Computed values

Calculations on a Sb atom occupying a Ge lattice site (site 6 of 7) in SnGe₇ in R3m (1 of 28 replaced) with PBEsol (remark: doubtful) yield a DOS within ~0.4 eV of EF of 0.134 states/eV per atom.
With PBEsol, we obtain for HfTiGe₂Si₂ in F222 a DOS within ~0.4 eV of EF of 0.352 states/eV per atom.
Calculations on HfZrSi4 in F222 with PBE yield a DOS within ~0.4 eV of EF of 0.330 states/eV per atom.
With PBE, we obtain for Ni₄AlAs₃ in P6̄m2 a DOS within ~0.4 eV of EF of 0.530 states/eV per atom.
With PBEsol, we obtain for LaB12 in Fm-3m a DOS within ~0.4 eV of EF of 0.083 states/eV per atom.
Calculations on Ti substituting for Ta in TaNbCN in P3m1 (1 in 9) with PBE yield a DOS within ~0.4 eV of EF of 0.405 states/eV per atom.
Calculations on a neutral Sb vacancy (site 2 of 2) in Sb₄As₃Br₃ in P1̄ (40-atom supercell) with r2SCAN yield a DOS within ~0.4 eV of EF of 0.163 states/eV per atom.
With PBE, we obtain for Co4Cu3Al7 in P3m1 a DOS within ~0.4 eV of EF of 0.633 states/eV per atom, a degree of spin polarisation around EF of -30.77 % and a highest spin moment of any atom of 1.182 Bohr magnetons.
With vdW-DF-cx, we obtain for Si₃CSn₂ in Imm2 a DOS within ~0.4 eV of EF of 0.180 states/eV per atom.
Calculations on CoNiB in Fmmm (-2.4% biaxial strain in the (100) plane, {001} in the parent tetragonal cell) with MS2 yield a DOS within ~0.4 eV of EF of 0.544 states/eV per atom, a degree of spin polarisation around EF of -26.03 % and a highest spin moment of any atom of 1.196 Bohr magnetons.
With PBEsol, we obtain for the neutral O interstitial in CuMnSb in I4̄m2 (24-atom supercell) a DOS within ~0.4 eV of EF of 0.434 states/eV per atom, a cell spin magnetic moment of 0.085 Bohr magnetons and a highest spin moment of any atom of 3.685 Bohr magnetons.
Calculations on Li₂CoNiO₄ in Imma with vdW-DF-C09 yield a DOS within ~0.4 eV of EF of 0.307 states/eV per atom, a degree of spin polarisation around EF of 65.40 % and a highest spin moment of any atom of 0.795 Bohr magnetons.
Calculations on FePdSi₄ in R3̄m with revTPSS yield a DOS within ~0.4 eV of EF of 0.353 states/eV per atom.
With r2SCAN, we obtain for a Zn atom occupying a Ni lattice site in Fe₂Ni in Immm (1 of 9 replaced) a DOS within ~0.4 eV of EF of 0.657 states/eV per atom, a degree of spin polarisation around EF of -55.27 %, a cell spin magnetic moment of 55.17 Bohr magnetons and a highest spin moment of any atom of 2.885 Bohr magnetons.
With PBEsol, we obtain for a S atom occupying an As lattice site in Ga₂AsSb in P3m1 (25% S-doped) a DOS within ~0.4 eV of EF of 0.203 states/eV per atom.
Calculations on a P atom occupying a S lattice site in shandite Rh₃Sn₂S₂ (1 of 8 replaced) with PBEsol (remark: doubtful) yield a DOS within ~0.4 eV of EF of 0.407 states/eV per atom.